First-principles data

1. MoAlGe [F222]: r2SCAN magnetic moment 0.00 μB per atom
2. Magnéli phase W<sub>10</sub>O<sub>29</sub>: r2SCAN magnetic moment 0.00 μB per atom